Computed values

We ran r2SCAN+rVV10 on tetragonal CoPt(101) on tetragonal FePt(101) and found that its work of separation per unit area is 4.37 J/m^2, its minimum distance across the interface d_min is 2.63 Å and its Φ(CoPt) − Φ(FePt) is 0.283 eV.
We ran r2SCAN+rVV10 on cubic HfRu(110) on orthorhombic RbO(011) (remark: this method failed a lab check: work of separation) and found that its work of separation per unit area is 0.804 J/m^2.
When P42/mnm MgF2(101) on Fdd2 PtF4(100), fit 2 is calculated with r2SCAN+rVV10, the work of separation per unit area is 1.55 J/m^2, the minimum distance across the interface d_min is 1.99 Å and the interfacial dipole shift is -3.22 eV.
When fcc Au(111) on hexagonal AlN(101̄0) is calculated with r2SCAN+rVV10 (remark: this method failed a lab check: work of separation), the work of separation per unit area is 1.86 J/m^2.
We ran r2SCAN+rVV10 on fcc Cu(110) on tetragonal Bi₂O₂Se(112) (remark: this method failed a lab check: work of separation) and found that its work of separation per unit area is 1.31 J/m^2.
When trigonal BaMg₂Sb₂(0001) on tetragonal SnO₂(100) is calculated with r2SCAN+rVV10, the work of separation per unit area is 1.10 J/m^2, the minimum distance across the interface d_min is 1.95 Å and the interfacial dipole shift is -2.04 eV.
When hexagonal Tc(0001) on X₁-La₂SiO₅(010) is calculated with r2SCAN+rVV10 (remark: this method failed a lab check: work of separation), the work of separation per unit area is 1.12 J/m^2.
We ran r2SCAN+rVV10 on bcc Na(110) on CsCl-type YbIn(110) and found that its work of separation per unit area is 0.868 J/m^2, its minimum distance across the interface d_min is 3.23 Å and its Φ(Na) − Φ(YbIn) is -0.845 eV.